the trigonal PbCdSSe (112̄0) surface (P3m1, no. 156) (4.1 Å thick film) was studied in rVV10, where its ionization potential equals 5.30 eV.